compound, symmetry, theory, result, lab value
hexagonal Ba2RhNbO6, #187, r2SCAN meta-GGA, density ρ 6.57 g/cc; crystal binding energy relative to isolated atoms 5.94 eV per atom, -
orthorhombic CsNiO2, #63, r2SCAN+rVV10, density ρ 4.38 g/cc; crystal binding energy relative to isolated atoms 4.19 eV per atom, -
Ca2CrSbO6, P21/c, DFT (PBE), density ρ 4.92 g/cc; energy relative to competing phases 8 meV atom⁻¹; crystal binding energy relative to isolated atoms 5.19 eV per atom, -
monoclinic K3NaFeCl6, #11, r2SCAN+U+rVV10, density ρ 1.50 g/cc; energy relative to competing phases 134 meV atom⁻¹, "K3NaFeCl6 (rinneite, R-3c): density = 2.35 g/cm³ (specific gravity)"